First-principles data

Task: estimate the HSE result for substitutional Al on a threefold-coordinated C site with three Si neighbors near the 4H-SiC/SiO2 interface (polar faces) (at a depth of 0.9 Å in 4H-SiC, measured from interface 2 between its C face (000-1) and SiO2) (remark: one site in one model; its depth differs with its charge).
Answer: total spin magnetisation in charge state +3 1 Bohr magnetons, nearest-neighbour distance of the Al atom (Al–O), q = +3 1.877 Å, IAO partial charge on Al (charge state +3) 0.90 e and max. Hirshfeld spin per atom (Al, q = +3) 0.51 Bohr magnetons